Simulation summary

With RPBE on rescaled rev-vdW-DF2 geometries, we obtain for a single Sc-for-Ti substitution 0.8 Å under the mixed Si–Ti termination of TiSi(210) (axes b < c < a) (remark: the same calculation in rev-vdW-DF2 missed its lab check on pure metals) an energy to replace one titanium atom with scandium using the elemental solids as reservoirs of 0.02 eV and a ΔE_seg (this site minus the equivalent site at 5.1 Å depth) of -0.23 eV.

With RPBE on rescaled rev-vdW-DF2 geometries, we obtain for one Cu atom filling a monovacancy 4.4 Å beneath the Ru(10-11) surface (remark: the same calculation in rev-vdW-DF2 missed its lab check on pure metals) an energy to replace one ruthenium atom with copper using the elemental solids as reservoirs of 0.84 eV.

Calculations on Ge at one Si site 5.4 Å deep in the Si-terminated C49-TiSi2(021) slab (axes a < c < b) with RPBE on rescaled rev-vdW-DF2 geometries (remark: the same calculation in rev-vdW-DF2 missed its lab check on pure metals; the real surface would probably be partly covered by its own adatoms) yield an energy to replace one silicon atom with germanium using the elemental solids as reservoirs of 0.34 eV.